formula  space group  case  functional  remark  result
a-In–Ga–Zn–O with cation ratio In:Ga:Zn = 1:4:1  -  Ga atom (bonded to 6 O at 1.89 to 2.08 Å), quenched sample no. 7, free of defects  DFT-r2SCAN  such values missed their lab check; a learned potential made the glass; the sign means little, as η is near 1  nuclear quadrupole coupling constant C_Q of ⁷¹Ga -11.0 MHz; quadrupolar asymmetry 0.96
H transfer to the surface (SiH3N(CH3)2* → SiH2N(CH3)2* + H*) on the Si-terminated Mo3Si(110) slab with a preadsorbed Mo layer of 17.7 atoms nm⁻²  -  A = 1.35 nm²  harmonic transition-state theory on optB88-vdW//rev-vdW-DF2  the same calculation in rev-vdW-DF2 missed its lab check on clean surfaces' barriers; the saddle is mainly another motion than the bond's breaking; may be too fast, as any rise to the separated fragments isn't counted  log10 of the reactive sticking probability at 300 °C 0.0
ZrHfO4  Pc, no. 7  nearest-neighbor La_Zr–H_i pair, polar orthorhombic phase, Hf and Zr in alternate (001) planes, charge 0, atom: O with 1 H at 0.97 Å, 1 Zr at 2.13 Å, 1 Hf at 2.24 Å and 1 La at 2.47 Å, 1.0 Å from the defect  HSE06 ΔSCF on r2SCAN geometries  such values missed their lab check  O 1s core-level shift relative to the same site in the perfect crystal 2.24 eV; O 1s core-level shift with respect to the site-averaged pristine bulk value 2.01 eV
a Ga dangling bond (backed by three N) with added F near the interface of Si3N4 on the polar faces of Al0.25Ga0.75N  -  0.6 Å into the Al0.25Ga0.75N from interface 1, the metal face, (0001), of Al0.25Ga0.75N against Si3N4  DFT-r2SCAN  one site in one model; the site was built around H, so may be tight; a lower structure may be missing; the passivant also bonds to other atoms; not checked against measurements  binding energy of F relative to a free F atom (positive if bound), charge state 0 before and after binding 6.35 eV; F binding energy relative to the gas-phase atom (positive when bound, EF midway between the VBM and CBM of Al0.25Ga0.75N) 5.61 eV